DFT results

1. F_O at the (100) twin boundary in monoclinic HfO₂, substitution for O, distance to boundary plane 2.2 Å, q = +1, one solute atom every 1.10 nm²: r²SCAN (remark: not checked against measurements; no finite-size charge correction) segregation energy relative to a substitutional site in bulk HfO₂ (negative = favorable segregation) -0.02 eV